First-principles data

| Formula | Space group | Method | Result |
|---|---|---|---|
| NaGaO2 | #33 | r2SCAN with spin–orbit coupling | spin-splitting energy ΔE (VB) 0.00 meV; conduction-band spin splitting 0.00 meV |
| Pd5AuIn6 | Cmmm | r²SCAN | 450 nm reflectance 52 %; 550 nm reflectance 56 %; 633 nm reflectance 59 %; 650 nm reflectance 60 % |
| PdPt14Cu | #38 | r²SCAN | density of states at the Fermi level 1.53 per eV per atom |
| Sr2Mg5Zn12 | R-3m | r²SCAN | avg. Bader vol. (Sr) 19.6 Å^3; avg. Bader vol. (Mg) 7.3 Å^3; avg. Bader vol. (Zn) 23.3 Å^3 |
| BaMgAg | #189 | r²SCAN | width of the energy range where the principal components of Re ε differ in sign 0.00 eV; absorptive part ε_2 of the interband dielectric function averaged from 800 to 2500 nm 34 |
| Ag2PbPuBr8 | #2 | r2SCAN+U | on-site magnetic moment m_Pu 4.12 μ_B |
| C10H8CaCuO11 | #15 | r2SCAN+rVV10 | zz component of the Ca electric-field-gradient tensor in its principal axis system -2.30 ×10²¹ V/m²; Ca quadrupolar asymmetry parameter η_Q 0.33; unsigned quadrupole coupling constant (QCC) of Ca 2.27 MHz; highest Ca NQR frequency 0.480 MHz; zz component of the Cu electric-field-gradient tensor in its principal axis system -15.5 ×10²¹ V/m²; Cu quadrupolar asymmetry parameter η_Q 0.37 |
| orthorhombic FeB4 | - | r²SCAN | mean net atomic charge of Fe from Bader analysis 0.52 e; mean net atomic charge of B from Bader analysis -0.13 e |
| Na3La2PuS6 | #12 | r2SCAN+rVV10 shifted to the HSE06 gap | theoretical absorption onset relative to the band gap 0.38 eV; E_onset (direct absorption, α = 10/μm) 4.21 eV; coefficient of direct absorption for 589 nm light 0.00 per μm; maximum theoretical PV efficiency for a 0.5-micrometer-thick absorber (direct absorption only) 4.3 % |
| Cu3SbF12 | #229 | r²SCAN | avg. Bader vol. (Cu) 8.0 Å^3; avg. Bader vol. (Sb) 8.0 Å^3; avg. Bader vol. (F) 15.1 Å^3 |
| C8H20N22O6 | P-1 | r2SCAN+rVV10 shifted to the HSE06 gap | E_onset (direct absorption, α = 1/μm) 4.44 eV; theoretical absorption onset relative to the band gap 0.42 eV; E_onset (direct absorption, α = 10/μm) 4.47 eV; coefficient of direct absorption for 589 nm light 0.00 per μm; maximum theoretical PV efficiency for a 0.5-micrometer-thick absorber (direct absorption only) 0.0 % |
| AgZnBr3 | #12 | r2SCAN+rVV10 | Zn–Br nearest-neighbor distance 2.39 Å; Ag–Br nearest-neighbor distance 2.73 Å |
| Rb2Cu2ZrSe4 | #12 | r2SCAN+rVV10 | Fermi-level DOS projected onto Cu 3d orbitals (per eV per Cu atom) 0.067; Fermi-level DOS projected onto Zr 4d orbitals (per eV per Zr atom) 0.15; Fermi-level DOS projected onto Se 4p orbitals (per eV per Se atom) 0.055 |
| CaAg | #63 | r²SCAN | visible light transmittance of a 10 nm film 43 %; width of the energy range where the principal components of Re ε differ in sign 0.00 eV; absorptive part ε_2 of the interband dielectric function averaged from 800 to 2500 nm 27 |
| Zr5Ge3 | #193 | r²SCAN | ρλ along the worst axis 31.5 ×10⁻¹⁶ Ω m² |
| FrPaBr6 | #166 | r2SCAN+rVV10 | formation enthalpy -1.72 eV per atom |